According to HSE06 hybrid DFT, monoclinic PdPtFe₂ (P2/m) (remark: doubtful: the cells may be in different spin or electronic states, so their differences needn't come from the stated change) has a density of states within about 0.4 eV of the Fermi energy of 0.329 states/eV per atom, an electron spin polarization in an energy window around EF of -46.58 % and a largest local spin magnetic moment μ_spin of 3.616 μB.
At the HSE06 hybrid DFT level, Mn_Sc in trigonal Al₂ScSi₂ (P3̄m1) (doped with 7.14% manganese) (remark: doubtful: the k-mesh, or the interpolation on it, may be too coarse) shows a density of states within about 0.4 eV of the Fermi energy of 0.284 states/eV per atom.